| crystal | space group | theory | calculated minimum vertical band gap [eV] |
|---|---|---|---|
| tetragonal ordered Sn0.5Si0.5O2 | I-4 | PBE | 3.371 |